[HSE06] LaNiO6At in P312, no. 149, Ba_La defect, 1 in 6: calculated widest gap near the Fermi level = 1.498 eV, calculated gap between filled and empty levels = 0.000 eV
[MACE-MPA-0 (machine-learned potential)] NbNi2 in I4/mmm, no. 139: elastic constant C44 = 99.65 GPa, Poisson's ratio (Hill average) = 0.325
[r²SCAN] MgCdSSe in P3m1, no. 156, As_S defect (next to 3 Cd and 1 Mg), 1 in 8 (remark: doubtful: the moment doesn't fit the electron count, so bands are partly filled on this k-mesh): net spin moment of the cell = 0.778 μB, largest spin moment on one atom = 0.294 μB
[r²SCAN] HfNb2Mo3 in P4/mmm, no. 123, Ta_Nb defect, 1 in 8: substitution energy = -0.10 eV
[PBEsol+U+SOC] YSi3 in I4/mmm, no. 139: density of states within about 0.4 eV of the Fermi level = 0.369 states/eV per atom
[r²SCAN] ReSTe in I-4m2, no. 119, Co_Re defect, 1 in 8 (remark: doubtful: the moment doesn't fit the electron count, so bands are partly filled on this k-mesh): net spin moment of the cell = 1.333 μB, largest spin moment on one atom = 1.427 μB
[PBEsol] Fe5PtPd4 in P4/mmm, no. 123, Li_Pd defect (site 1 of 2), 25% Li: lattice constant a = 2.649 Å, lattice constant c = 18.82 Å, mean distance from the doped site to its 12 nearest neighbours = 2.680 Å, change in volume per atom = -0.365 %
[rev-vdW-DF2+U] (100) BeZnS2 surface in Pmn21, no. 31, 10.8 Å film: electron affinity = 3.31 eV
[r2SCAN+D3(BJ)] Al2GaS3 in C2/m, no. 12: energy of formation = -0.95 eV/atom
[r2SCAN+rVV10] CoNi2Al2 in R-3m, no. 166: density of states within about 0.2 eV of the Fermi level = 0.566 states/eV per atom, spin polarisation near the Fermi level = 3.64 %, largest spin moment on one atom = 1.382 μB
[r²SCAN] FeSbSe in P21/c, (010) surface, 6.0 Å film: surface energy = 0.95 J/m2
[LDA] Fe2Zr3Si4 in C2/m, no. 12, Hf_Zr defect (13-fold site), 1 in 9: density of states within about 0.4 eV of the Fermi level = 0.577 states/eV per atom
[HSE06] (11-20) MgZn2N2 surface in P-3m1, no. 164, 9.9 Å film: calculated band gap = 1.47 eV
[r²SCAN] YTiCu5Pd in Pmm2, no. 25: energy of formation = -0.23 eV/atom
[MACE-MPA-0 (machine-learned potential)] Pt2Co5Cu in Cmmm, no. 65: shear modulus (Hill average) = 99.30 GPa, Young's modulus (Hill average) = 256.3 GPa, highest zone-centre vibration of the computed cell = 242.2 cm⁻¹, energy of mixing from PtCu3 and PtCo3 in the I4/mmm structure = 42.29 meV/atom, Poisson's ratio (Hill average) = 0.290, longitudinal speed of sound in a polycrystal = 5.177 km/s
[r²SCAN] BaSrHgSn in F-43m, neutral Ba-on-Hg antisite, 32-atom cell: mean outward shift of the defect site's first shell of neighbours = 0.226 Å, largest shift of a host atom = 0.250 Å
[r²SCAN] (11-20) TiTa2Ru4Al surface in R-3m, no. 166, 8.7 Å film: mean distance to the nearest neighbour = 2.587 Å, distance between the film's outermost nuclei = 6.738 Å, shortest distance between two atoms = 2.516 Å
[HSE06] (11-20) Co2PdNi surface in P-6m2, no. 187, 5.1 Å film (remark: doubtful: it includes the strain energy of another functional's geometry): surface energy = 1.39 J/m2
[PET-OMat-S (machine-learned potential)] Hf6Si2P in P-62m, no. 189: lowest optical phonon at the zone centre (negative if imaginary) = 88.61 cm⁻¹
[optB88-vdW] (010) RhPd5 surface in Cmmm, no. 65, 11.6 Å film: work function = 5.12 eV
[r2SCAN+SOC] (110) L21 ScPd2In surface, 6.9 Å film: calculated band gap = 0.00 eV
[LDA] Hg2Zn3Te5 in I-4m2, (100) surface, 6.6 Å film (remark: doubtful: it includes the strain energy of another functional's geometry): surface energy = 0.45 J/m2
[HSE06] Ca3Pd2Sn3 in C2/m, (010) surface, 6.9 Å film (remark: doubtful: it includes the strain energy of another functional's geometry): surface energy = 1.11 J/m2
[r²SCAN] Pb2SnSeTe2 in P3m1, (11-20) surface, 11.1 Å film: surface energy = 0.32 J/m2
[PET-OMAD-S (machine-learned potential)] (11-20) BaSrPt2Ga2 surface in P-3m1, no. 164, 4.4 Å film: surface energy = 0.68 J/m2
[r²SCAN] (100) Nb2Ti3C5 surface in C2/m, no. 12, 17.8 Å film: work function = 3.93 eV
[HSE06] (100) BaAgInP2 surface in C2/m, no. 12, 12.9 Å film: electron affinity = 3.01 eV
[r2SCAN+rVV10] VFeGa in I4mm, (110) surface, 10.0 Å film: density of states within about 0.2 eV of the Fermi level = 0.848 states/eV per atom
[TASK] Cr2TiO4 in C2/c, Nb substituting for Ti, 1 in 4: calculated widest gap near the Fermi level = 0.977 eV, calculated gap between filled and empty levels = 0.206 eV
[PBEsol] CuTiGe in Pnma, no. 62: density of states within about 0.4 eV of the Fermi level = 0.625 states/eV per atom
[MGGAC] PdF4 (palladium(IV) fluoride), sheet: work function = 10.01 eV
[HSE06] Sc5SbTe4 in I4/m, no. 87, neutral C_i defect, 30-atom cell, from the pure elements (remark: doubtful: it includes the strain energy of another functional's geometry): defect formation energy = 1.44 eV